DFT results

At the PET-OMat-S (machine-learned potential) level, Be4MgSSe4 in R3m shows a lowest optical phonon at the zone centre (negative if imaginary) of 44.37 cm⁻¹.
According to PET-OMat-S (machine-learned potential), InSnBi in Cm has a lowest optical phonon at the zone centre (negative if imaginary) of 53.35 cm⁻¹.
According to PBEsol, InGa2Al2P5 in I-4m2 (-3% biaxial strain in the (001) plane) has a lowest optical phonon at the zone centre (negative if imaginary) of 64.56 cm⁻¹, a mean electronic relative permittivity of 9.778 and a long-wavelength refractive index (mean over directions) of 3.127.
At the SevenNet-0 (machine-learned potential) level, CoV2 in I4/mcm shows a lowest optical phonon at the zone centre (negative if imaginary) of 116.1 cm⁻¹.
According to PBEsol, ordered SnAs0.75P0.25 in Pm-3m has a lowest optical phonon at the zone centre (negative if imaginary) of 39.39 cm⁻¹.
At the PBEsol level, LiHS in Pmc2_1 shows a lowest optical phonon at the zone centre (negative if imaginary) of 41.62 cm⁻¹, a mean electronic relative permittivity of 3.284 and a long-wavelength refractive index (mean over directions) of 1.812.
According to PET-OMat-S (machine-learned potential), Ni3ZnLa4O10 in P-1 has a lowest optical phonon at the zone centre (negative if imaginary) of 64.45 cm⁻¹.
At the SevenNet-l3i5 (machine-learned potential) level, RuV2 in P-3m1 shows a lowest optical phonon at the zone centre (negative if imaginary) of 50.94 cm⁻¹.
According to MACE-MPA-0 (machine-learned potential), Al2In3N2Sb3 in R3m has a lowest optical phonon at the zone centre (negative if imaginary) of 26.26 cm⁻¹.
At the PET-OMat-S (machine-learned potential) level, YGaIn2N4 in Amm2 shows a lowest optical phonon at the zone centre (negative if imaginary) of 84.12 cm⁻¹.
At the PET-OMat-S (machine-learned potential) level, Co4NiCu in P3m1 shows a lowest optical phonon at the zone centre (negative if imaginary) of 67.95 cm⁻¹.
At the PBEsol level, Ni4RhTa in F-43m shows a lowest optical phonon at the zone centre (negative if imaginary) of 114.6 cm⁻¹.
At the MACE-MPA-0 (machine-learned potential) level, AuBa2N in Cmcm shows a lowest optical phonon at the zone centre (negative if imaginary) of 23.76 cm⁻¹.
At the SevenNet-l3i5 (machine-learned potential) level, Ta3CP in Cmcm shows a lowest optical phonon at the zone centre (negative if imaginary) of 63.21 cm⁻¹.
According to PBEsol, IrNb5 in C2/m has a lowest optical phonon at the zone centre (negative if imaginary) of 115.3 cm⁻¹.
At the MACE-MPA-0 (machine-learned potential) level, CdAg2SiSe3Te in Cm shows a lowest optical phonon at the zone centre (negative if imaginary) of 30.89 cm⁻¹.